r2SCAN+U+rVV10 predicts that monoclinic ordered K0.5Na0.5MnO2 (P2_1, no. 4) has a net magnetization of 0.00 μ_B/atom.